First-principles data

[harmonic transition-state theory on optB88-vdW//rev-vdW-DF2] Ti(CH3)I3* → TiI3* + CH3* reaction on aluminum-terminated γ-TiAl(110) (remark: the same calculation in rev-vdW-DF2 missed its lab check on barriers): log10 of the forward rate constant in s⁻¹ (200 °C) = 8.5, log10 of the forward rate constant in s⁻¹ (300 °C) = 9.4, log10 of the forward rate constant in s⁻¹ (400 °C) = 10.1, log10 of the backward rate constant in s⁻¹ (300 °C, per site at unit coverages) = 9.0
[r2SCAN+rVV10] layered hexagonal phase of AlN containing calcium at 4.17% and titanium at 4.17% of the cation sites, constrained to stay flat, stress-free, one quasi-random Al44Ca2Ti2N48 cell: effective coordination number of N = 4.6, mean bond length of N = 1.957 Å
[r2SCAN ΔSCF on r2SCAN+rVV10 geometries] O-terminated TiN(111) (1 ML of O on the sites of the next N layer, with H on one third of the O atoms), N atom (in C4H12N, which has no bond to the surface; bonded to 3 H and C; donating 2 H bonds to O) of reacted BuNH2 (turned into C4H12N (with H from the slab, with no bond to the surface)), coverage 1.08 per nm² (remark: not checked against measurements; an idealized termination; other products may be lower): initial-state part of the N 1s shift (relative to N bonded to 2 H and C in gaseous BuNH2, after adding the adsorbate-free surface's work function) = 3.21 eV
[r2SCAN+rVV10//rev-vdW-DF2] CH3Cl adsorbed on the Ni/Si termination of NiSi(111) (remark: the same calculation in rev-vdW-DF2 missed its lab check): adsorption energy (negative if bound) = -0.45 eV, formation energy (against CH4(g), HCl(g) and H2(g)) = 0.49 eV
[r2SCAN] amorphous In-Ga-Zn oxide (In:Ga:Zn = 3:1:2), O atom (bonded to 1 In and 2 Zn; 2.72 Å from the defect) at interstitial H (charge -1; as H on metal; nearest metals Zn at 1.7 Å, In at 1.9 Å, Ga at 2.4 Å, Zn at 3.2 Å and In at 3.3 Å) (remark: such values missed their lab check; a learned potential made the glass; usually not the lowest form at this charge): quadrupole coupling C_Q of ¹⁷O = 4.70 MHz, field-gradient asymmetry η = 0.45
[rev-vdW-DF2] one Zn atom filling a monovacancy 0.7 Å beneath the Mo(111) surface: height of Zn above the clean surface's top atoms = -0.62 Å, displacement of Zn from the lattice site = 0.10 Å, distance from Zn to the nearest Mo = 2.69 Å, Bader charge of Zn = -0.30 e, largest displacement of a host atom = 0.07 Å
[PBEsol] La1 Ni2 Si1 [No. 166]: lattice constant a (hexagonal axes) = 3.971 Å, lattice constant c (hexagonal axes) = 14.879 Å
[LC-ωPBE-D3(BJ)/SMD//B3LYP-D4 with no outer waters] reaction of aqueous FeCl3(H2O)3 with Cl⁻ to form FeCl4⁻ and 3 H2O (remark: the same calculation in ωB97M-V/SMD missed its lab check; the method's mean absolute error on like measurements is 8.8 log units): log10 of the binding constant at 25 °C = 14.2
[r2SCAN+rVV10] wurtzite ZnO (10-10) slab model (space group P63mc, 4 cation layers, no substrate), bare (remark: not checked against measurements): effective coordination number in cation layer 1 (counted from the surface, mean of both faces) = 3.4, effective coordination number in cation layer 2 (counted from the surface, mean of both faces) = 4.0
[HSE06 (partly with r2SCAN force constants) + T-matrix and Boltzmann transport] zinc-blende GaAs [No. 216], silicon substitutional on arsenic (Si_As), charge -1, no free-carrier scattering, 1e20 defects/cm³ (remark: the same calculation in r2SCAN missed its lab check on dopants that give free carriers; the defect's scattering is probably a little low): mean phonon-defect scattering rate from the force-constant change alone (0.5 THz) = 0.00086 ns⁻¹, mean phonon-defect scattering rate from the force-constant change alone (1 THz) = 0.019 ns⁻¹, mean phonon-defect scattering rate from the force-constant change alone (1.5 THz) = 0.24 ns⁻¹, mean phonon-defect scattering rate from the force-constant change alone (2 THz) = 3.9 ns⁻¹, mean phonon-defect scattering rate from the force-constant change alone (3 THz) = 4.5 ns⁻¹, mean phonon-defect scattering rate from the force-constant change alone (4 THz) = 0.29 ns⁻¹
[harmonic transition-state theory on optB88-vdW//rev-vdW-DF2] SiF4* → SiF3* + F* on Ru(0001) (remark: the same calculation in rev-vdW-DF2 missed its lab check on barriers; DFT didn't follow the whole path): log10 of the forward rate constant in s⁻¹ (200 °C) = 5.1, log10 of the forward rate constant in s⁻¹ (300 °C) = 6.3, log10 of the forward rate constant in s⁻¹ (400 °C) = 7.1, log10 of the backward rate constant in s⁻¹ (300 °C, per site at unit coverages) = 7.2, log10 of the reaction probability per collision from the gas (300 °C) = -6.2
[HSE06] zinc-blende SiGe [F-43m], P on Ge's site next to a vacancy of Si, an ordered alloy, charge -1, spin 1, about C3v symmetry, nucleus: Si with 4 Ge at 2.40 to 2.41 Å, 2.41 Å from the atom with the most spin, mean of 3 alike (remark: the ground state is unsure; the isotropic part lacks core polarization): isotropic ²⁹Si hyperfine coupling a = -2.65 MHz, axial ²⁹Si hyperfine coupling b (A∥ = a + 2b) = -1.10 MHz
[r2SCAN+rVV10] HfO2 with the monoclinic P21/c structure and dual cation substitution by Sc (3.12%) and Nb (3.12%), stress-free, one quasi-random Hf30ScNbO64 cell: effective coordination number of Sc = 6.6, mean bond length of Sc = 2.149 Å, effective coordination number of Hf = 6.7, mean bond length of Hf = 2.125 Å, effective coordination number of Nb = 6.5, mean bond length of Nb = 2.041 Å
[ωB97X-D3(BJ)] gaseous acac⁻, singlet, anion of: the neutral radical of the acetylacetonato ligand: shortest C-H bond length = 1.095 Å, longest C-H bond length = 1.101 Å, shortest C-C bond length = 1.417 Å, longest C-C bond length = 1.538 Å, C-O bond length = 1.250 Å
[r2SCAN-D4/SMD//B3LYP-D4] the aqueous cleavage of the Ge-Si bond of GeH2(SiH3)-SiH3 (a cluster model of SiGe) by F⁻, 3 further explicit waters, etchant at 1 mol/L, direct path with no adduct (remark: this method missed its lab check; the change with temperature is unreliable; ωB97M-V's barriers for Ge and SiGe are far above those from measured etch rates): log10 of the Eyring rate per bond in s⁻¹ (80 °C, 1 mol/L of etchant) = -14.3
[r2SCAN] amorphous InGaZnO4 (a-InGaZnO4), O atom (bonded to 2 In and 1 Ga; to 3 In and 1 Ga without the defect; 2.68 Å from the defect) at interstitial H (charge -1; as H on metal; nearest metals In at 1.8 Å, In at 1.9 Å, Ga at 3.1 Å, Ga at 3.2 Å and Zn at 3.4 Å) (remark: such values missed their lab check; a learned potential made the glass; usually not the lowest form at this charge; includes a lasting rearrangement of the glass): quadrupole coupling C_Q of ¹⁷O = 5.14 MHz, field-gradient asymmetry η = 0.57
[rev-vdW-DF2//r2SCAN+rVV10] clean (0001)-oriented α-Al2O3 slab, reaction Al* + HfCl4(g) → [1 Hf in Al's place, with 1 Cl adsorbed]* + AlCl3(g) at a top Al atom (originally bonded to 3 O), 1.37 nm² cell (remark: not checked against measurements): reaction energy of the conversion = -0.43 eV
[DD-PBE0 on r2SCAN geometries] an extra Na atom in amorphous LaAlO3, charge +1, Fermi level at mid-gap, mean over cells' lowest sites (remark: not checked against measurements; a learned potential made the glass): solution energy (against a free Na atom) = -2.15 eV
[HISS] N on O's site in amorphous In-Ga oxide (In:Ga = 1:5), at an O site originally bonded to Ga at 1.84 Å, Ga at 1.90 Å, Ga at 1.98 Å (remark: a learned potential made the glass; not checked against measurements, and a related check on crystals missed; a single hole may be bound too weakly; one site in one model; includes a lasting rearrangement of the glass): transition level below conduction band (0/-1) = 1.35 eV, transition level above valence band (0/-1) = 2.84 eV
[r2SCAN+rVV10] α-cristobalite SiO2(101) with 4.9 single silanols per nm², band of the C-O stretch of CO bonded to Mo (the higher in wavenumber of 2 such; one mode per cell) at the reacting site after the step Mo(CO)6 → Mo(CO)5* + CO, 1.6 nm² cell (remark: not checked against measurements; the product may have lower forms): infrared intensity (per cell, field normal to the surface) = 54 km/mol
[rev-vdW-DF2//r2SCAN+rVV10] Re(0001) + 3.8 Cl nm⁻² (terrace), etch step *ReCl4 + *Cl → ReCl5(g) (the Re is an adatom, and takes Cl from the terrace), 1.05 nm² cell (remark: not checked against measurements; a higher saddle may lie on the way; the open-shell product is less sure): overall barrier (largest rise from any state to a later one, desorption included) = 5.52 eV
[LDA] perovskite SrHfO3 with 4 Ca for Sr in 8 formula units, one quasi-random cell, stress-free, space group Pm, pseudocubic axes a ≤ b ≤ c (remark: the same calculation in PBEsol on the r2SCAN+rVV10 structure missed its lab check): optical permittivity along a = 4.43, optical permittivity along b = 4.47, optical permittivity along c = 4.51
[r2SCAN] bulk InAs (F-43m) in which 3.7% of the arsenic sites are occupied by silicon (impurity density 6.6×10²⁰ cm⁻³), periodic array of neutral dopants, at the undoped r2SCAN+rVV10 lattice, no spin-orbit coupling (remark: not checked against measurements): number of free holes per dopant = 1
[PBE0-D3(BJ)//ωB97X-D3(BJ)] gaseous Ti(OtBu), name: (tert-butoxo)titanium (remark: not checked against measurements): anion vertical detachment energy = 0.69 eV
[HSE06 on r2SCAN+rVV10 geometries] wurtzite GaN with La on 8.33% of the cation sites, (0001) film at -3% biaxial strain, one quasi-random Ga44La4N48 cell, lowest unconstrained path found for polarization reversal in 48 formula units (remark: not checked against measurements): switching barrier = 83.2 meV per formula unit
[r2SCAN + one-dimensional multiphonon theory with HSE06 coupling] wurtzite GaN [P63mc], Tc on Ga's site, net spin 2 μB at charge +2 and 1 μB at charge +1 (remark: from an extrapolated curve; other routes probably dominate; depends on where the coupling is taken; such values missed their lab check badly, and real capture can be far faster): direct multiphonon capture cross-section at 300 K (electron capture at charge +2) = 1.4e-16 cm²
[transition-state theory with Eckart tunneling on PW6B95-D3(BJ)//ωB97X-D3(BJ)] formation of RuH(OH)(CO)4 from Ru(CO)4 and H2O by gas-phase oxidative addition (remark: the same calculation in ωB97M-V missed its lab check on rates; may be far slower at low pressure): log10 of the rate constant in cm³ molecule⁻¹ s⁻¹ (100 °C, high-pressure limit) = -26.2, log10 of the rate constant in cm³ molecule⁻¹ s⁻¹ (200 °C, high-pressure limit) = -23.5, log10 of the rate constant in cm³ molecule⁻¹ s⁻¹ (300 °C, high-pressure limit) = -21.7, log10 of the rate constant in cm³ molecule⁻¹ s⁻¹ (400 °C, high-pressure limit) = -20.4
[r2SCAN] ferroelectric LiNbO3 [R3c], P on Nb's site (remark: this charge state isn't settled): Bader charge of the P atom (defect charge -2) = 2.45 e
[PBE0-D3(BJ)//ωB97X-D3(BJ)] gas-phase dissociative ionization e⁻ + SeEtCl → SeEt + Cl⁺ + 2 e⁻ (remark: not checked against measurements): thermochemical threshold energy at 0 K = 15.69 eV
[r2SCAN+rVV10] a free-standing (001) film of 2 cation layers cut from tetragonal (P42/nmc) HfO2, indexed on a 3.6 × 3.6 × 5.2 Å cell, with 2 H2O taken up on each face per 25 Å² cell (remark: not checked against measurements; the film left that phase as it relaxed, and what it became depends on the search): mean bond length in cation layer 1 (counted from the surface, mean of both faces) = 2.164 Å
[r2SCAN+rVV10] TiO2 (brookite, 4 Ce in place of Ti per 8 f.u. cell), one quasi-random cell, stress-free (remark: this method missed its lab check; the rutile cell is partly reconstructed; the brookite cell is partly reconstructed; these methods wrongly put other TiO2 phases below rutile; the brookite cell's phonons weren't tested): energy relative to the rutile phase = -93.5 meV per formula unit
[rev-vdW-DF2//r2SCAN+rVV10] clean (110) facet of W, reaction [C4H12NSi]* + Mo(NtBu)2(NMe2)2 → NMe2* + [C4H12NSi]Mo(NtBu)2(NMe2)* (Mo(NtBu)2(NMe2)2 = bis(tert-butylimido)bis(dimethylamido)molybdenum) at a full inhibitor layer of bis(dimethylamino)dimethylsilane (bound by SiMe2(NMe2)2 → SiC4H12N* + C2H6N*; 1.3 per nm²), 1.48 nm² cell (remark: not checked against measurements): reaction energy (from the separated reactants to the adsorbed products) = 0.53 eV